DFT results

formula	system	method	remark	result
regular As-As bond near the Al$_2$O$_3$/As-terminated In$_{0.5}$Ga$_{0.5}$As(001) interface	1.2 Å into the In0.5Ga0.5As from interface 1, the upper As-terminated (001) face of In0.5Ga0.5As against Al2O3, total charge 0, reaction: among the atoms of As-As + NH3, a step that breaks As-Al, O-Al and N-H and forms As-H	RPBE	one path at one site in one model; the reactants have a lower arrangement; not checked against measurements	initial-state energy relative to the isolated neutral site and gas-phase NH$_3$ 0.68 eV
a regular Si-O bond near the interface of orthorhombic Hf0.5Zr0.5O2(100) on amorphous SiO2	0.6 Å into the amorphous SiO2 from interface 1, total charge 0, reaction: among the atoms of Si-O + NH3, a step that breaks Hf-O, Hf-O and N-H and forms Hf-O and O-H	RPBE	one path at one site in one model; not checked against measurements	initial-state energy relative to the isolated neutral site and gas-phase NH$_3$ -0.93 eV; final-state energy, E$_{FS}$, with the bare neutral site and NH$_3$ in the gas phase as the energy zero 1.63 eV
V_O near the interface of SiO$_2$ on Si$_{0.5}$Ge$_{0.5}$(001), Si$_{0.5}$Ge$_{0.5}$ lattice-matched in plane to Si	0.9 Å into the Si0.5Ge0.5 from interface 1, total charge 0, reaction: among the atoms of Si-Si + NH3, a step that breaks N-H and forms Si-H	HISS	one path at one site in one model; not checked against measurements	initial-state energy relative to the isolated neutral site and gas-phase NH$_3$ -0.17 eV; final-state energy, E$_{FS}$, with the bare neutral site and NH$_3$ in the gas phase as the energy zero -0.76 eV